DFT results

TiNi2Ga [P4/mmm] by r²SCAN => lattice parameter along the a axis 3.022 Å, lattice parameter c 5.577 Å